Simulation summary

## cubic BaCaHfSnO₆ [F4̄3m, no. 216]
PBEsol results
theoretical band gap: 3.82 eV